Ta4N5 (I4/m) by r2SCAN → root-mean-square displacement of Ta along one axis at 0 K 0.027 Å, root-mean-square displacement of N along one axis at 0 K 0.049 Å
PbDyCuSe3 (Pnma) by r2SCAN → root-mean-square displacement of Pb along one axis at 0 K 0.047 Å, root-mean-square displacement of Dy along one axis at 0 K 0.036 Å, root-mean-square displacement of Cu along one axis at 0 K 0.054 Å, root-mean-square displacement of Se along one axis at 0 K 0.043 Å
Cs2KIrO6 (Fm-3m) by r2SCAN → root-mean-square displacement of Cs along one axis at 0 K 0.047 Å, root-mean-square displacement of K along one axis at 0 K 0.055 Å, root-mean-square displacement of Ir along one axis at 0 K 0.031 Å, root-mean-square displacement of O along one axis at 0 K 0.069 Å
ordered Sb2Se2.25S0.75 (P-1) by r2SCAN+rVV10 → root-mean-square displacement of Sb along one axis at 0 K 0.045 Å, root-mean-square displacement of Se along one axis at 0 K 0.046 Å, root-mean-square displacement of S along one axis at 0 K 0.058 Å
NH4CsF2 (Pnma) by r2SCAN → root-mean-square displacement of Cs along one axis at 0 K 0.051 Å, root-mean-square displacement of N along one axis at 0 K 0.078 Å, root-mean-square displacement of H along one axis at 0 K 0.136 Å, root-mean-square displacement of F along one axis at 0 K 0.085 Å
RbFeS2 (C2/c) by r2SCAN+rVV10 → root-mean-square displacement of Rb along one axis at 0 K 0.055 Å, root-mean-square displacement of Fe along one axis at 0 K 0.047 Å, root-mean-square displacement of S along one axis at 0 K 0.059 Å
Sc2SeO6 (P321) by r2SCAN → root-mean-square displacement of Sc along one axis at 0 K 0.041 Å, root-mean-square displacement of Se along one axis at 0 K 0.032 Å, root-mean-square displacement of O along one axis at 0 K 0.054 Å
CaFe2O4 (Pnma) by r2SCAN+U → root-mean-square displacement of Ca along one axis at 0 K 0.045 Å, root-mean-square displacement of Fe along one axis at 0 K 0.038 Å, root-mean-square displacement of O along one axis at 0 K 0.053 Å